Calculated properties

At the r²SCAN level, Cd<sub>2</sub>AgCCl (space group Pmm2, orthorhombic) (Pmm2 configuration) shows an average volume per atom of 18.4 Å³/atom.